Within HSE06 ΔSCF on r²SCAN+rVV10 geometries, a C atom (in C4F6; bonded to F and 2 C, and to Si of the surface) of reacted hexafluorobutadiene (turned into C5H3F6 (with CH3 from the slab, on Si)) on α-cristobalite SiO2(101) surface with 2.4 OSi(CH3)3 and 2.4 OH groups per nm² (coverage 0.61 per nm²) (remark: its lab check passed, but had no case like this; one of several forms of this termination; other products may be lower) is found to have a C 1s BE (vs. E_vac of the adsorbate-free surface, one-point calibration to experiment) of 292.19 eV.